Task: estimate the DFT-r2SCAN result for LiSr$_{2}$Mg$_{2}$AlN$_{4}$ (space group P1).
Answer: volume 14 Å³/atom